| Compound | Space group | Case | Functional | Remark | Result |
|---|---|---|---|---|---|
| amorphous InGaZnO4 with a low mass density of 5.24 g cm⁻³ | - | O atom (bonded to 2 In and 2 Zn; 1.77 Å from the defect) at interstitial H (charge +1; as a hydroxyl; nearest metals Zn at 2.4 Å, Zn at 2.4 Å, In at 2.7 Å, In at 2.7 Å and In at 2.7 Å) | DFT-r2SCAN | such values missed their lab check; a learned potential made the glass; the sign means little, as η is near 1 | quadrupole coupling C_Q of ¹⁷O 1.50 MHz; field-gradient asymmetry η 0.96 |
| bare TiN(100) | - | reaction Mo(PhEt)2 → C16H19Mo* + H* (by C-H scission, on the surface's metal atoms; Mo(PhEt)2 = bis(ethylbenzene)molybdenum) at a full inhibitor layer of butylphosphonic acid (bound by BuPO3H2 → PC4H10O3* + ½ H2; 5.6 per nm²), less one molecule per cell,, 1.78 nm² cell, gas at 10 Pa | transition-state theory on optB88-vdW//r2SCAN+rVV10 | not checked against measurements; from a constrained structure, not a true saddle; with estimated vibrations | log10 of the reaction probability per collision (250 °C) -29.7 |
| In2O3 (amorphous) | - | mean spectrum of 32 random O atoms, pristine structure, 1 eV smearing, energy scale set by matching the ZnO peak to experiment | r2SCAN with a full core hole | such values missed their lab check; a learned potential made the glass | onset of the O K-edge absorption (where the cross-section reaches 0.25 Mb) 531.48 eV; centroid of the O K-edge absorption (over 528 to 548 eV) 538.22 eV; peak energy of the O K-edge absorption (1st of 2 peaks) 533.4 eV; peak energy of the O K-edge absorption (2nd of 2 peaks) 537.9 eV |
| interstitial O near the interface of amorphous HfO2 on amorphous InGaZnO4 | - | 0.5 Å into the amorphous HfO2 from interface 1, bonded to 1 O + 1 Zn at charge +2, bonded to 1 Hf + 1 In + 1 Zn at charge -2 | DFT-r2SCAN | one site in one model; the glass itself may hold the carrier; includes a wider rearrangement of the stack; the defect moves or rebonds away from this site; not converged with the cell's size; its depth differs with its charge; the same calculation in HSE06 missed its lab check | transition level above valence band of amorphous InGaZnO4 (0/-2) 1.08 eV |
| alpha-quartz SiO2 | P3221, no. 154 | defect pair of oxygen-site nitrogen and copper in an interstitial position, charge +1, spin 1/2, about C1 symmetry, nucleus: O with 2 Si at 1.67 to 1.68 Å and 1 Cu at 1.93 Å, 1.93 Å from the atom with the most spin | r2SCAN on HSE06 geometries | - | quadrupole coupling eQVzz/h of ¹⁷O 4.87 MHz; net spin on the atom (in its Voronoi cell) 0.018 electrons |
| SiO2 on Si0.75Ge0.25(001) pseudomorphic to Si | - | Si dangling bond (backed by two Si and one Ge, a centre of the Pb family) near the interface, 0.9 Å into the Si0.75Ge0.25 from interface 1, total charge -1, reaction: Si-H + H in a bond of the channel → bare Si + H2 | HSE06 + transition-state theory with a kT/h prefactor | one path at one site in one model; the bonds that change differ from those named; this method missed its lab check | log10 of the zero-point-corrected forward rate per second (at 125 °C) 2.5; log10 of the zero-point-corrected forward rate per second (at 400 °C) 7.0 |
| amorphous HfO2 film surface with an areal OH density of 6.7/nm² | - | reaction O-H* + HfCp2Cl2 → O-Hf(C5H5)2Cl* + HCl (HfCp2Cl2 = dichlorobis(cyclopentadienyl)hafnium) at a full inhibitor layer of acetic acid (bound by AcOH + OH* → C2H3O2* + H2O; 6.7 per nm²), less one molecule per cell,, A = 1.19 nm², P = 10 Pa | transition-state theory on rev-vdW-DF2//r2SCAN+rVV10 | not checked against measurements; a lower path may exist; a surface atom is drawn up, over an unknown barrier; an unconfirmed saddle; one patch of a glass that a learned potential made; with estimated vibrations | log10 of the net rate per site in s⁻¹, ignoring competing reactions (150 °C) -16.9; log10 of the net rate per site in s⁻¹, ignoring competing reactions (250 °C) -13.8; log10 of the net rate per site in s⁻¹, ignoring competing reactions (350 °C) -11.6 |
| β-Si3N4 | P63/m | N on Si's site, charge +2, Cs symmetry | DFT-r2SCAN | - | mean distance from N to 3 N neighbours (for the defect's N) 1.360 Å; net spin moment 1 μB |
| an O vacancy in amorphous In-Ga-Zn oxide (In:Ga:Zn = 3:2:1) | - | 174-atom sample no. 7 | r2SCAN + transition-state theory | a learned potential made the glass; not checked against measurements | log10 of the defect's diffusivity in cm²/s (charge +2, at 100 °C) -15.9; log10 of the defect's diffusivity in cm²/s (charge +2, at 200 °C) -12.9; log10 of the defect's diffusivity in cm²/s (charge +2, at 300 °C) -10.9; log10 of the defect's diffusivity in cm²/s (charge +2, at 400 °C) -9.6 |
| a Ga dangling bond (backed by three N) near the interface of Al2SiO5 on GaN(0001) | - | 0.9 Å into the GaN from interface 1, the Ga face, (0001), of GaN against Al2SiO5, total charge 0, reaction: Ga• + HF → Ga-F + H | DFT-r2SCAN | one path at one site in one model; not checked against measurements | energy of the transition state relative to the neutral dangling bond alone and HF in the gas 1.16 eV; energy of the final state relative to the neutral dangling bond alone and HF in the gas 0.49 eV; reaction energy from separated reactants to separated products 0.45 eV |
| Si | - | defect pair of a substitutional boron impurity and a substitutional indium impurity, charge -1, spin 1/2, about C3v symmetry, nucleus: Si with 4 Si at 2.36 Å, 5.69 Å from the atom with the most spin, mean of 3 alike | PBEsol on HSE06 geometries | - | net spin on the atom (in its Voronoi cell) 0.012 electrons |
| BC(a) → B(a) + C(a) bond-breaking step on the Ru(10-15) slab | - | - | optB88-vdW//rev-vdW-DF2 | not checked against measurements | reaction energy (each species adsorbed separately) -0.05 eV |
| Si-terminated hexagonal MoSi2(10-11) with adsorbed CCHCHCHC | - | - | rev-vdW-DF2 | - | shortest bond from adsorbate C to surface Si 1.83 Å; shortest bond from adsorbate C to surface Mo 2.36 Å; longest C-C bond length within the adsorbate 1.42 Å; longest C-H bond length within the adsorbate 1.10 Å |
| gaseous BiH | - | name: bismuth monohydride | ωB97M-V//ωB97X-D3(BJ) | - | change in the cation's energy on relaxing from the neutral's geometry 0.00 eV; change in the anion's energy on relaxing from the neutral's geometry 0.00 eV |
| bare (110) face of NiAl | - | surface Al atom (bonded to 6 Ni and 2 Al, and to N of the adsorbate; 0.4 Å above the adsorbate-free surface's top heavy atom; one of 2 alike) beside intact adsorbed Zr(NMe2)4, adsorbate coverage of 1.08 per nm² | r2SCAN+rVV10 | - | shortest bond length Al-Ni 2.53 Å; longest bond length Al-Ni 2.84 Å; shortest bond length Al-Al 2.88 Å; longest bond length Al-Al 2.91 Å; bond length Al-N (to the adsorbate) 1.99 Å |
| amorphous mixed oxide of indium, gallium and zinc in the atomic proportions 2:1:1 | - | In atom (bonded to 6 O at 2.05 to 2.31 Å), quenched sample no. 7, free of defects | HSE06 on r2SCAN geometries | such values missed their lab check, which had only other elements; a learned potential made the glass | quadrupole coupling C_Q of ¹¹⁵In -307 MHz |